First-principles data

| Formula | Space group | Case | Method | Remark | Result |
|---|---|---|---|---|---|
| Al(C$_{2}$H$_{5}$)$_{2}$(CH$_{3}$O) adsorbed on the (110) facet of Al$_{3}$Ta with Al as the terminating layer | - | - | r2SCAN+rVV10//rev-vdW-DF2 | the same calculation in rev-vdW-DF2 missed its lab check on binding energies; some starts fell apart, so it may be short-lived | G$_{ads}$ (harmonic), 10 Pa, 200 °C -0.89 eV; G$_{ads}$ (harmonic), 10 Pa, 300 °C -0.59 eV; G$_{ads}$ (harmonic), 10 Pa, 400 °C -0.29 eV |
| initially bare Al(110), after adsorbing 6.7 Br per nm² | - | removal of one surface atom as AlBr3(g), 0.90 nm² cell | RPBE//r2SCAN+rVV10 | not checked against measurements; an upper bound | ΔE$_{rem}$ (minimum over sites found, any ligands supplied by the surface) 0.51 eV |
| Co(0001) with its terrace covered by 4.8 Br per nm² | - | etch step *CoBr + *Br → CoBr2(g) (the Co is an adatom, and takes Br from the terrace), 0.84 nm² supercell | RPBE//r2SCAN+rVV10 | not checked against measurements; the open-shell product is less sure | net reaction energy after product desorption 1.64 eV; ΔE$_{des}$ of the volatile product from its most stable adsorbed configuration located 1.69 eV |
| one Nb atom on free-standing monolayer GaS with one S vacancy in the upper face | - | where it lands from below | r2SCAN+rVV10 | the atom pulls one of the sheet's from its place | Bader charge of Nb 1.37 e; site-projected moment of Nb (Hirshfeld scheme) 1.26 Bohr magnetons; net spin moment 1 Bohr magnetons; shortest Nb–S distance d$_{min}$ 2.34 angstrom; shortest Nb–Ga distance d$_{min}$ 2.59 angstrom |
| dipolar dissociation (DD) channel e⁻ + NbO(OH)$_{2}$ → [OH]⁻ + [NbO(OH)]⁺ + e⁻ (gas phase) | - | - | r2SCAN-D4//ωB97X-D3(BJ) | not checked against measurements | 0 K thermochemical limit for the reaction 10.97 eV |
| Ca-alloyed SrTiO$_{3}$ perovskite with 5 Ca on the Sr sublattice per 8 formula units | - | one special quasirandom structure relaxed to zero stress, space group Pm, pseudocubic a ≤ b ≤ c | LDA | not checked against measurements; the perovskite cell's tilts and polarity may come from its cation order; the cell is polar, so this may be a frozen ferroelectric's response; omits the quantum motion that keeps real SrTiO3 non-polar; includes local shifts around the defects | ionic polarisation using formal charges 10.0 μC cm⁻² |
| bare Cu(111) | - | reaction [C2H3O2]* + HfI4 → I* + [C2H3O2]HfI3* at a full inhibitor layer of acetic acid (bound by AcOH → C2H3O2* + ½ H2; 6.7 per nm²), less one molecule per cell,, 1.48 nm² cell, gas at 10 Pa | transition-state theory on rev-vdW-DF2//r2SCAN+rVV10 | not checked against measurements; from a constrained structure, not a true saddle; the top may be a constrained point on the way into the layer; with estimated vibrations | log10(r$_{net}$ / s⁻¹) per site at 150 °C, competing reactions neglected -4.4; log10(r$_{net}$ / s⁻¹) per site at 250 °C, competing reactions neglected -3.5; log10(r$_{net}$ / s⁻¹) per site at 350 °C, competing reactions neglected -2.9 |
| cubic indium(III) phosphide (InP) | F$\bar{4}$3m | selenium on a phosphorus site at a coherent twin boundary (CTB) on (111), rotation-type twin, net charge +1, vs. the equivalent bulk site on whichever side of the polar fault is lower in energy | PBEsol on rescaled r2SCAN geometries (VASP) | not checked against measurements; uncertain by about 0.005 eV from the potential step across the fault | site energy ΔE in a hexagonal (h) stacking environment, 1.3 Å from the centre of the planar defect towards the cation-terminated face -0.009 eV; relative defect energy ΔE at a cubic (k) site 2.1 Å from the fault mid-plane towards the anion-polar face 0.014 eV |
| the gas-phase reaction Sn(OH)2 → Sn(OH) + OH | - | - | r2SCAN-D4//PBE0-D3(BJ) | not checked against measurements | BDE at 298 K 396.4 kJ mol⁻¹ |
| vitreous LaAlO$_{3}$ | - | reaction La-O + HF → La-F + H-O of one molecule with one La-O bond, one La–O bond (2.79 Å, chosen for a low saddle-point energy), La under attack 6-fold coordinated by O, leaving O 4-fold by La at 87°, 127° and 130° to the bond | rev-vdW-DF2 on r2SCAN+rVV10 geometries | the same calculation in r2SCAN+rVV10 missed its lab check on reaction energies; a learned potential made the glass; other bonds change too; the search is unsure in glasses with a metal; the molecule falls apart with no barrier; the attacked bond doesn't fully break | E(product) − E(empty glass) − E(free molecule) -1.78 eV |
| Ru at the Σ11 (113)[1-10] symmetric tilt grain boundary in fcc Rh | - | one solute atom per 0.84 nm² | r2SCAN | not checked against measurements | segregation energy to the free surface, referenced to a substitutional solute in bulk Rh, most favourable site on either fracture surface (negative favours segregation) -0.01 eV |
| reduced-density amorphous InGaZnO$_{4}$ (ρ = 4.75 g cm⁻³) | - | O atom (neighbours Ga at 1.85 Å (which has 4 O), Ga at 1.89 Å (3 O), In at 2.21 Å (5 O), In at 2.58 Å (5 O); 3.02 Å from the defect) at interstitial H (charge -1; as H on metal; nearest metals Ga at 1.5 Å, Ga at 3.2 Å and In at 4.0 Å) | LAK on r2SCAN geometries | such values missed their lab check; a learned potential made the glass; usually not the lowest form at this charge; the sign means little, as η is near 1 | ¹⁷O C_Q -3.00 MHz; η (EFG) 0.93 |
| the gas-phase ion-pair formation e⁻ + S(OH) → S⁺ + OH⁻ + e⁻ | - | - | ωB97M-V//ωB97X-D3(BJ) | not checked against measurements; unsure, as CCSD(T) disagrees | 0 K thermochemical limit for the reaction 12.05 eV |
| polar orthorhombic ZrO$_{2}$ containing Sn on 3.12% of cation sites and uncompensated V_O on 3.12% of O sites | - | all stresses relaxed to zero, one SQS model Zr$_{31}$SnO$_{62}$, homogeneous (not domain-wall) switching with polar and spacer layers swapped | r2SCAN | the same calculation in r2SCAN+rVV10 missed its lab check; real films switch at far lower fields | intrinsic coercive field from the maximum slope of the switching path, forward 7.8 MV/cm; E$_{c}$,int from the path's maximum slope, backward direction 8.0 MV/cm |
| 4H-silicon carbide | - | Si self-interstitial, total magnetic moment 0 μB for q = +4 and 1 μB for q = +3, metastable configuration at q = +3 | HISS | one charge is never the lowest (negative U); an unsure charge correction; such barriers missed their lab check, and real ones can be far lower | E$_{b}$ (Marcus), electron capture, q = +4 0.96 eV; hole capture barrier E$_{b}$ (classical, CCD, initial charge state q = +3) 1.28 eV |
| gas-phase reaction Ti(SiH3)4 → Ti(SiH3)3 + SiH3 | - | - | a collision-limit estimate on r2SCAN-D4//PBE0-D3(BJ) | not checked against measurements; a species has a lower, rearranged form | log10 of an upper bound on the high-pressure rate constant in s⁻¹ at 200 °C -0.6; log10 of an upper bound on the high-pressure rate constant in s⁻¹ at 300 °C 2.8; log10 of an upper bound on the high-pressure rate constant in s⁻¹ at 400 °C 5.1 |
| a free-standing (010) film of 12 cation layers cut from monoclinic (P21/c) ZrO2 | - | bare | PBEsol on r2SCAN+rVV10 geometries | not checked against measurements | specific surface energy (mean of both faces) 1.35 J/m²; relative energy with the bulk monoclinic (P21/c) phase set to zero 188.2 meV per cation; size of the vacuum-level shift from one face to the other 0.00 eV |
| hexagonal aluminum nitride (AlN) | P6$_{3}$mc | wurtzite, (0001)[2$\bar{1}$$\bar{1}$0] shear, all other stress components relaxed | RPBE | the same calculation in r2SCAN missed its lab check | ideal shear strength τ$_{max}$ (first peak of true stress vs. strain) 18.2 GPa |
| wurtzite AlN:Zr with 12.5% cation-site substitution and 4.17% of cation sites vacant for charge compensation | - | zero external stress, random alloy modelled by one Al$_{40}$Zr$_{6}$N$_{48}$ SQS, no domain walls | HSE06 | the same calculation in r2SCAN+rVV10 missed its lab check | d33 12.5 pm/V; d31 -4.1 pm/V; d15 -2.4 pm/V; effective thin-film piezoelectric constant d33,f, clamped in plane, along c 8.97 pm/V |
| amorphous-phase Ga$_{2}$O$_{3}$ | - | Ga atom (neighbours O at 1.81, 1.85, 1.87 and 1.96 Å; nearest metal Ga at 2.80 Å; 4.53 Å from the defect) at an O vacancy (charge +1; the missing O was bonded to 3 Ga; nearest metals Ga at 1.7 Å, Ga at 2.3 Å, Ga at 3.1 Å, Ga at 3.3 Å and Ga at 3.6 Å) | HSE06 on r2SCAN geometries | a learned potential made the glass; this form is never the stable one in HSE06 | atomic s spin population ρ$_{s}$ in the PAW sphere 0.002 electrons; p contribution to the atom's net spin in its projector augmented-wave (PAW) sphere 0.004 electrons; atomic d spin population ρ$_{d}$ within the PAW radius 0.001 electrons |
| the reaction Ti(CH3NCH2)(N(CH3)2)2(Cp)* → Ti(N(CH3)2)2(Cp)* + CH3NCH2* on Al-terminated γ-TiAl(110) | - | - | harmonic transition-state theory on rev-vdW-DF2 | this method missed its lab check on barriers; the program warned about an electronic state | log₁₀ of the forward rate constant k$_{f}$ (s⁻¹) at 200 °C 7.8; log₁₀ of the forward rate constant k$_{f}$ (s⁻¹) at 300 °C 8.5; log₁₀ of the forward rate constant k$_{f}$ (s⁻¹) at 400 °C 8.9; log10 of the backward rate constant in site⁻¹ s⁻¹ at 300 °C and unit coverages -2.7 |
| [Bi(HO$_{2}$)$_{2}$(H$_{2}$O)$_{4}$]⁺(aq) | - | roughly octahedral, singlet, ligand bound by 2 O, protonated at O ×2; ligand, in any protonation state: peroxide | B3LYP-D4/C-PCM with no outer waters | - | highest ν$_{harm}$ 3828 cm^-1 |
| reaction MoCp2Cl* + Al(CH3)3Cl* → Mo(CH3)Cp2Cl* + Al(CH3)2Cl* on Mo(110) | - | - | harmonic transition-state theory on RPBE//rev-vdW-DF2 | a pose with a barely broken bond is lower; close to its periodic image, so may depend on the cell's size; the barrier may be far too high, as the path may not begin at the reactant's lowest pose; only an estimate, as no saddle converged | 200 °C forward rate constant per site at unit coverages, log10(k/s⁻¹) -16.6; 300 °C forward rate constant per site at unit coverages, log10(k/s⁻¹) -11.8; 400 °C forward rate constant per site at unit coverages, log10(k/s⁻¹) -8.4 |
| 4-layer stack of H-MoTe2 in AbA BcB CaC BcB stacking | - | sites labeled bottom to top, uppercase for anions and lowercase for cations | HSE06 on r2SCAN+rVV10 geometries | not checked against measurements | calculated energy gap 1.36 eV |